First-principles data

Crystal & Symmetry & Functional & Density of states at the Fermi level with spin-orbit coupling [per eV per atom] \\
\hline
MgTi$_{2}$Sn & P4/mmm, #123 & DFT-r2SCAN & 0.61 \\
Ta2NbGe & Cmcm & DFT-r2SCAN & 0.46 \\